tetragonal PbSi5N8 (space group I-4) | GGA-PBEsol (remark: doubtful: it includes the strain energy of another functional's geometry) | energy of formation: -0.71 eV per atom
HfTiGe2Si2 (space group F222), -3% uniaxial strain along [100] | GGA-PBEsol | density of states within about 0.2 eV of the Fermi level: 0.351 states/eV per atom | uniaxial stress, positive in tension: -8.243 GPa
monoclinic TaWS4 (space group Cm), +2.4% uniaxial strain along [100] | r²SCAN (remark: doubtful: the average over energy may be far from the value at the Fermi level itself, and can even change the other way) | density of states within about 0.4 eV of the Fermi level: 0.281 states/eV per atom
tetragonal Mg2SSe (space group P4/mmm), -1.5% uniaxial strain along [110] | GGA-PBEsol | mean transverse strain: 0.331 %
cubic HfS2 (space group Fd-3m) | GGA-PBE | density: 5.766 g/cm³ | mean distance to the nearest neighbour: 2.554 Å | lattice constant a: 10.38 Å | mean distance from the Hf site to its 6 nearest neighbours: 2.554 Å [measured: HfS2 (hexagonal, P-3m1): density = 6.03 g/cm³ (theoretical density)]
tetragonal CsLiZnF4 (space group P4/mmm), at 4 GPa | r²SCAN | change in volume: -8.278 %
monoclinic GeSi13 (space group Cm) | WC (remark: doubtful: it includes the strain energy of another functional's geometry) | energy of formation: 0.00 eV per atom
IrAuAg2 (space group Pmm2) | GGA-PBE | lattice constant a: 2.834 Å | lattice constant b: 4.806 Å | lattice constant c: 4.944 Å | density: 14.91 g/cm³ | mean distance to the nearest neighbour: 2.814 Å
rhombohedral RuNiGe4 (space group R-3m) | WC | density of states within about 0.2 eV of the Fermi level: 0.491 states/eV per atom
monoclinic Mo4S3Se5 (space group Cm) | PBE+D3(BJ) | density: 6.434 g/cm³ | mean distance to the nearest neighbour: 2.450 Å | lattice constant a: 25.61 Å | lattice constant b: 3.229 Å | lattice constant c: 5.586 Å | β of the conventional cell: 102.2 °
trigonal SnPb2CGe2 (space group P3m1) | r²SCAN | density of states within about 0.2 eV of the Fermi level: 0.381 states/eV per atom
hexagonal Ba3CaV2O9 (space group P63/mmc) | r²SCAN | largest spin moment on one atom: 0.000 μB
trigonal Ga3PAs2 (space group P3m1) | GGA-PBE | volume: 22.8 Å³ per atom
Cs2InTiH6 (space group Fm-3m) | GGA-PBEsol | calculated band gap: 0.00 eV
BaLaBi2Sb2 (space group Cm) | AM05 (remark: doubtful: it includes the strain energy of another functional's geometry) | energy of formation: -0.60 eV per atom
NbMnCoAl (space group F-43m) | LDA | lowest optical phonon at the zone centre (negative if imaginary): 225.4 cm⁻¹